Computed values

Compound & System & Functional & Remark & Mean static electronic polarizability [Å³] \\
\hline
gaseous SiMe(NMe2)3 & name: tris(dimethylamino)(methyl)silane & ωB97M-V without VV10//ωB97X-D3(BJ) & not checked against measurements & 20.6 \\